Simulation summary

With DFT (r2SCAN), we obtain for a (110) slab of monoclinic Zr8CN2 in C2/m (half a layer of C termination above Zr) a workfunction of 3.05 eV.
With DFT (r2SCAN), we obtain for a (11-21) slab of hexagonal AgGdGe in P-62m (2 Ge termination above 2 Gd) a workfunction of 3.94 eV.
Calculations on a (110) slab of tetragonal Zn3Ca5 in I4/mcm (Zn termination above Ca4Zn2) with DFT (r2SCAN) yield a workfunction of 3.32 eV.
Calculations on a (10-10) slab of hexagonal Co12Y2P7 in P-6 (Co termination above P and Y) with DFT (r2SCAN) yield a workfunction of 3.77 eV.
With DFT (r2SCAN), we obtain for a (001) slab of orthorhombic AuRhLa2 in Amm2 (Rh termination above La) a workfunction of 3.21 eV.
With DFT (r2SCAN), we obtain for the (101) surface of La2Rh3Sn5 in Ibam (ending in Rh over Sn) a workfunction of 4.01 eV.
With DFT (r2SCAN), we obtain for the (0001) surface of Ta7Nb2 in P-3m1 (ending in half a plane of Nb over Ta) a workfunction of 3.76 eV.
With DFT (r2SCAN), we obtain for the (001) surface of Sr2Au4Ge3Si in P-4m2 (ending in half a plane of Sr over Ge) a workfunction of 2.08 eV.
With DFT (r2SCAN), we obtain for a (100) slab of orthorhombic Sc3P in Pnma (half a layer of Sc termination above P) a workfunction of 3.29 eV.
With DFT (r2SCAN), we obtain for a (103) slab of orthorhombic IrSnCuS4 in Imma (Cu termination above 2 S) a workfunction of 5.39 eV.
With DFT (r2SCAN), we obtain for the (20-1) surface of Sc2Si9B36C in Cm (ending in half a plane of Sc over Si) a workfunction of 4.37 eV.
Calculations on a (0001) slab of hexagonal PbAgLu in P-62m (Ag3Pb2 termination above Lu3Pb) with DFT (r2SCAN) yield a workfunction of 4.59 eV.
With DFT (r2SCAN), we obtain for a (001) slab of monoclinic Cr3Se4 in C2/m (Se termination above Cr) a workfunction of 5.56 eV.
With DFT (r2SCAN), we obtain for the (112) surface of BaPdSn3 in I4mm (ending in Sn over BaSn2) a workfunction of 3.76 eV.
Calculations on a (101) slab of tetragonal Zn4MgY5 in P4/mmm (YZn termination above YZn and YMg) with DFT (r2SCAN) yield a workfunction of 3.54 eV.
With DFT (r2SCAN), we obtain for a (10-1) slab of monoclinic GaSi3C3N in Pm (C termination above Si) a workfunction of 6.02 eV.
With DFT (r2SCAN), we obtain for a (01-12) slab of rhombohedral AlIr3Y2 in R-3m (Y termination above 2 Ir) a workfunction of 3.05 eV.
Calculations on a (100) slab of orthorhombic Al3Zr2 in Fdd2 (ZrAl termination above Al) with DFT (r2SCAN) yield a workfunction of 3.85 eV.
With r²SCAN+rVV10, we obtain for a (001) slab of tetragonal CuAgPSe4 in I-4 (P termination above 2 Se) a workfunction of 5.49 eV.
Calculations on a (10-11) slab of hexagonal Co3Mn in P-6m2 (Co termination above Co and Mn) with DFT (r2SCAN) yield a workfunction of 4.69 eV.
Calculations on the (100) surface of FePS in P21/c (ending in S over Fe) with DFT (r2SCAN) yield a workfunction of 5.09 eV.
With DFT (r2SCAN), we obtain for a (100) slab of orthorhombic V4O9 in Pnma (O termination above V, O and O) a workfunction of 6.41 eV.
With DFT (r2SCAN), we obtain for a (001) slab of monoclinic Zn2Sr6N in P21/c (2 Sr termination above N) a workfunction of 2.51 eV.
Calculations on a (101) slab of orthorhombic PtCaSb in Pnma (Ca termination above PtCaSb) with DFT (r2SCAN) yield a workfunction of 3.13 eV.